Calculated properties

With r2SCAN meta-GGA, we obtain for Gd2Be2GeO7 (space group P-421m) a minimum Be–O interatomic distance of 1.56 Å, a minimum Ge–O interatomic distance of 1.74 Å and a minimum Gd–O interatomic distance of 2.29 Å.